Simulation summary

* monoclinic C4H12CuN2O4 in P2_1/c: r2SCAN+rVV10 electron mass (at 14° from c) 4.7 m_e, electron mass (at 14° from the normal to the bc plane) 6.8 m_e